Computed values

| formula | symmetry | method | colour CIELAB (L*) | colour CIELAB (a*) | colour CIELAB (b*) | colour CIELAB (C*) |
|---|---|---|---|---|---|---|
| Co2InGa intermetallic | P4/mmm | DFT (r2SCAN) | 74 | 2 | 2 | 3 |
| Rh6Zn5Sn intermetallic | Cmmm | DFT (r2SCAN) | 77 | -1 | 1 | 1 |
| TiTaCo2 intermetallic | Fm-3m | DFT (r2SCAN) | 74 | 1 | -2 | 2 |
| V2FeRu3 | P4/mmm | DFT (r2SCAN) | 83 | -1 | -1 | 1 |
| Y6C3TeS2 | C2/m | DFT (r2SCAN) | 64 | -2 | 4 | 5 |
| CaPd2P | Cmcm | DFT (r2SCAN) | 72 | 0.00 | 6 | 6 |
| neptunium rhodium iridium boride (NpRhIr2B2) | Cmmm | DFT (r2SCAN) | 78 | 1 | 4 | 4 |
| hafnium cobalt silicide (HfCoSi) | Cmcm | DFT (r2SCAN) | 75 | 4 | 7 | 8 |
| HfZr9In2 | P4/mmm | DFT (r2SCAN) | 80 | 1 | 3 | 3 |
| iridium molybdenum silicide (Ir2MoSi) | P4/mmm | DFT (r2SCAN) | 78 | 0.00 | -4 | 4 |
| BaNiRhGe2 | I-4m2 | DFT (r2SCAN) | 72 | 9 | 5 | 10 |
| BaPdSn4 intermetallic | Cmcm | DFT (r2SCAN) | 85 | 2 | 2 | 3 |
| yttrium scandium indium carbide (YSc2InC) | P4/mmm | DFT (r2SCAN) | 76 | -2 | -5 | 6 |
| terbium cobalt boride (TbCo3B2) | P6/mmm | DFT (r2SCAN) | 78 | -1 | 5 | 5 |
| Mg3RhPt2 intermetallic | P-3m1 | DFT (r2SCAN) | 84 | 0.00 | 7 | 7 |
| Sc2Pd2Al3 intermetallic | C2/m | DFT (r2SCAN) | 77 | 3 | 4 | 5 |